With DFT-r2SCAN, we obtain for Cu at the Σ9 symmetric tilt grain boundary with [11̄0] tilt axis and (221) habit plane in fcc Al (most stable interstitial segregation site, A = 0.96 nm² per solute atom) (remark: this method missed its lab check) a ΔE_seg (bulk Al substitutional reference, negative = exothermic segregation) of -0.36 eV.